Formula; Symmetry; Functional; Frequency of the highest polar LO mode [cm-1]
Ga4HgP4Se; R3m, no. 160; DFT-r2SCAN; 386